Calculations on CsH2PO4 in P21 with DD-r²SCANH with spin-orbit coupling yield a calculated band gap of 9.92 eV.
With r2SCAN, we obtain for antiperovskite Fe3RhN a density of 8.36 g/cm³, an energy above competing phases of 38 meV/atom, a cohesive energy of 4.98 eV/atom and a states at Fermi level of 0.61 per eV per atom.
With r²SCAN, from the optical spectrum, we obtain for SrGaAl in Pnma a plasma energy of the free electrons of 2.19 eV.
Calculations on Pa2SnO6 in P-31m with HSE06 yield a calculated least direct gap of 3.37 eV.
Calculations on TlPb2InS4 in Cmmm with r²SCAN+rVV10 yield an energy above competing phases of 27 meV/atom.
With GW (G₀W₀@r²SCAN), we obtain for LaScS3 in Cmcm (start: r²SCAN) a calculated band gap of 1.72 eV.
With r²SCAN+rVV10, we obtain for ThCH in P-3m1 a volume of 15.0 Å³ per atom.
Calculations on calcium magnesium nitride in P-3m1 (temperature: 300, carriers: holes, doping: 19) with r2SCAN yield a mobility of holes at 300 K by AMSET along the second-best axis of 10 cm²/(V s), a share of polar phonons in the pure crystal's scattering of holes at 300 K of 92 %, a mobility with 10¹⁹ holes per cm³ at 300 K by AMSET of 16 cm²/(V s), a conductivity with 10¹⁹ holes per cm³ at 300 K by AMSET of 26 S/cm, a peak figure of merit with holes at 300 K for an assumed lattice of 0.41 and a holes' deformation potential of 3.2 eV.
With r²SCAN+rVV10, we obtain for Na2SrZnSb2 in Pmc2_1 a magnetic moment of 0.00 μB per atom.
Calculations on Ba2In in Pnma with r2SCAN yield a density of 4.83 g/cm³, an energy above competing phases of 10 meV/atom, a cohesive energy of 2.59 eV/atom and a states at Fermi level of 1.28 per eV per atom.
Calculations on Eu3MgSi2O8 in C2/c with Slack's formula on r²SCAN's elastic constants yield a lattice thermal conductivity at 300 K by Slack's formula of 4.4 W/(m K).
Calculations on Sm4O4S3 in Amm2 with r2SCAN yield a hydrostatic piezoelectric coefficient of 0.2 pC/N, a least principal strain coefficient in a field along the polar axis of -0.5 pC/N, a largest piezoelectric shear coefficient of 18.5 pC/N and a largest coupling of a shear thickness vibration of 4.2 %.